Calculated properties

compound & symmetry & system & theory & result \\
\hline
MgHg$_2$O$_3$ & Pmm2, orthorhombic & - & SevenNet-l3i5 (machine-learned potential) & lowest zone-centre optic mode frequency (negative when imaginary) 11.60 cm⁻¹ \\
Ba2SeH2 & P-3m1 & - & optB88-vdW & lowest zone-centre optic mode frequency (negative when imaginary) 72.07 cm⁻¹ \\
TlTaF$_6$ & R-3m, rhombohedral & - & PET-MAD-S 1.6 (machine-learned potential) & lowest zone-centre optic mode frequency (negative when imaginary) -61.69 cm⁻¹ \\
AlIn$_3$GeO$_8$ & Cm, monoclinic & - & PBEsol & lowest zone-centre optic mode frequency (negative when imaginary) 46.41 cm⁻¹; average high-frequency dielectric constant 4.428; zero-frequency electronic refractive index (directional average) 2.104 \\
Ca$_2$Rh$_2$Zn & Immm, orthorhombic & - & r²SCAN & lowest zone-centre optic mode frequency (negative when imaginary) 89.65 cm⁻¹ \\
Li$_2$AlIrO$_4$ & P2/m, monoclinic & - & LDA & lowest zone-centre optic mode frequency (negative when imaginary) 173.7 cm⁻¹ \\
Ni$_2$Pt$_2$Al & C2/m, monoclinic & - & MACE-MPA-0 (machine-learned potential) & lowest zone-centre optic mode frequency (negative when imaginary) 96.53 cm⁻¹ \\
Al$_5$PAs$_3$Sb & Imm2, orthorhombic & - & PET-OMAD-S (machine-learned potential) & lowest zone-centre optic mode frequency (negative when imaginary) 59.45 cm⁻¹ \\
Cd2OTe & I-42d & -1.5% biaxial strain in the (001) plane & r²SCAN & lowest zone-centre optic mode frequency (negative when imaginary) 40.38 cm⁻¹ \\
AlNbO$_4$ & Cmmm, orthorhombic & - & HSE06 & lowest zone-centre optic mode frequency (negative when imaginary) -61.65 cm⁻¹ \\
Ti3Mo2 & R-3m & +2% biaxial strain in the (0001) plane, other dimensions held & HISS & lowest zone-centre optic mode frequency (negative when imaginary) 107.0 cm⁻¹ \\
Cu$_2$GeSeTe$_2$ & Cmc2$_1$, orthorhombic & - & r²SCAN & lowest zone-centre optic mode frequency (negative when imaginary) 38.91 cm⁻¹; κ$_l$,avg (300 K) 5.398 W/m-K; mean κ$_{lat}$ of the monoisotopic crystal at room temperature 5.490 W/m-K \\
ReB$_2$ & P6$_3$/mmc, hexagonal & - & PBEsol & lowest zone-centre optic mode frequency (negative when imaginary) 44.46 cm⁻¹ \\
LuBrI$_2$ & P2$_1$/m, monoclinic & +1.5% (010) biaxial strain & r2SCAN+D3(BJ) & lowest zone-centre optic mode frequency (negative when imaginary) 26.89 cm⁻¹ \\
RaHfO$_3$ & Pm-3m, cubic & - & PET-MAD-S 1.6 (machine-learned potential) & lowest zone-centre optic mode frequency (negative when imaginary) 105.4 cm⁻¹ \\
Cr2S3Se & P3m1 & at 6 GPa & rVV10 & lowest zone-centre optic mode frequency (negative when imaginary) 46.12 cm⁻¹ \\
Y$_2$Se$_3$ & R-3c, rhombohedral & - & r²SCAN & lowest zone-centre optic mode frequency (negative when imaginary) 64.83 cm⁻¹; average high-frequency dielectric constant 6.328; zero-frequency electronic refractive index (directional average) 2.515; linear birefringence (e-ray index minus o-ray index) -0.002 \\
Nb$_2$VAu$_2$ & I4/mmm, tetragonal & - & HSE06 & lowest zone-centre optic mode frequency (negative when imaginary) 63.76 cm⁻¹ \\
infinite-layer LaNiO$_2$ & - & -3% (100) biaxial strain & SevenNet-0 (machine-learned potential) & lowest zone-centre optic mode frequency (negative when imaginary) -102.8 cm⁻¹ \\
SrHfO$_3$ & Cmcm, orthorhombic & - & r²SCAN & lowest zone-centre optic mode frequency (negative when imaginary) 57.86 cm⁻¹; average high-frequency dielectric constant 4.038; zero-frequency electronic refractive index (directional average) 2.010 \\
ZrAgInAl & Pmmm, orthorhombic & - & PBEsol & lowest zone-centre optic mode frequency (negative when imaginary) 88.04 cm⁻¹; electron-phonon mass enhancement parameter λ 0.216; electronic mean free path at room temperature 13.32 nm \\
MgTi$_2$O$_4$ & Fd-3m, cubic & uniaxial strain ε = -1% along [001] & PBEsol & lowest zone-centre optic mode frequency (negative when imaginary) 168.0 cm⁻¹ \\
AsS2 & C2/m & - & r2SCAN+D3(BJ) & lowest zone-centre optic mode frequency (negative when imaginary) -122.7 cm⁻¹ \\
NaLiGa$_2$Se$_4$ & I-4, tetragonal & - & r²SCAN & lowest zone-centre optic mode frequency (negative when imaginary) 63.33 cm⁻¹; average high-frequency dielectric constant 5.091; zero-frequency electronic refractive index (directional average) 2.256; linear birefringence (e-ray index minus o-ray index) 0.050 \\
antiperovskite Ca$_3$SnO & - & - & r²SCAN & lowest zone-centre optic mode frequency (negative when imaginary) 120.3 cm⁻¹ \\
Sr$_2$IrH$_5$ & I4mm, tetragonal & - & HSE06 & lowest zone-centre optic mode frequency (negative when imaginary) 112.5 cm⁻¹ \\
V4C & I41/amd & - & PET-OMAD-S (machine-learned potential) & lowest zone-centre optic mode frequency (negative when imaginary) 74.61 cm⁻¹ \\
ZrNi$_2$Si$_2$ & I4/mmm, tetragonal & -2.25% (110) biaxial strain & GAM & lowest zone-centre optic mode frequency (negative when imaginary) 226.8 cm⁻¹ \\
MoNi2Al & P4/mmm & +3% shear strain between [110] and [001] & HSE06 & lowest zone-centre optic mode frequency (negative when imaginary) 153.3 cm⁻¹ \\
InAlGe$_2$ & P4/mmm, tetragonal & in the InAlSn$_2$ lattice & PET-MAD-S 1.6 (machine-learned potential) & lowest zone-centre optic mode frequency (negative when imaginary) -33.55 cm⁻¹ \\
Ga$_3$AlAs$_2$Sb$_2$ & P3m1, trigonal & - & PET-MAD-S 1.6 (machine-learned potential) & lowest zone-centre optic mode frequency (negative when imaginary) 44.23 cm⁻¹ \\
Rb2NaInBr4 & P2/m & - & r²SCAN & lowest zone-centre optic mode frequency (negative when imaginary) 26.03 cm⁻¹; average high-frequency dielectric constant 3.046; zero-frequency electronic refractive index (directional average) 1.745 \\